Compound, Case, Functional, Remark, Result
(2×1) Si(100) with one hydrogen atom chemisorbed on each atom of the surface dimers, "etch step (*Si)2(*SiH)SiCl + HF(g) → (*Si)2SiClF + *SiH2 (HF breaking the Si-Si dimer bond), simulation box with 1.18 nm² in-plane area", rev-vdW-DF2//r²SCAN+rVV10, r2SCAN+rVV10 missed its lab check on barriers, activation barrier (from the adsorbed state) 1.56 eV; transition-state energy (relative to the separated reactants) 1.24 eV; reverse barrier 2.40 eV
OH-terminated amorphous SiO2 (4.1 OH/nm²), "reaction O-SiH2(NHtBu)* + H2O → O-SiH2(OH)* + tBuNH2 (co-reactant's ligand exchange; following O-H* + SiH2(NHtBu)2 → O-SiH2(NHtBu)* + tBuNH2; the grafted Si is bonded to one O of the surface), slab model with a 1.45 nm² lateral cell", HSE06-D3(BJ)//r²SCAN+rVV10, r2SCAN+rVV10 missed its lab check on barriers; a higher saddle may lie on the way; one patch of a glass that a learned potential made, "activation barrier (from the adsorbed state) 0.31 eV; transition-state energy (relative to the separated reactants) -0.16 eV; overall barrier (largest rise from any state to a later one, desorption included) 0.33 eV"
H-terminated Si0.5Ge0.5(100)-(2×1) (one H per dimer atom), "reaction Ge-H* + SiHCl3 → Ge-Cl* + SiH2Cl2, 1.22 nm² of surface per supercell", HSE06-D3(BJ)//r²SCAN+rVV10, r2SCAN+rVV10 missed its lab check on barriers; one random arrangement of the alloy, activation barrier (from the adsorbed state) 1.40 eV; transition-state energy (relative to the separated reactants) 0.92 eV